{"compound": "amorphous InGaZnO4 of low density (5.53 g/cm³)", "system": "Zn atom (bonded to 4 O; 2.36 Å from the defect) at interstitial H (charge +1; as a hydroxyl; nearest metals Zn at 2.4 Å, Zn at 2.4 Å, Zn at 2.4 Å, Ga at 2.4 Å and In at 2.7 Å)", "method": "DFT-r2SCAN", "remark": "such values missed their lab check; a learned potential made the glass", "C_Q(⁶⁷Zn) [MHz]": 22.7, "electric field gradient asymmetry parameter": 0.27}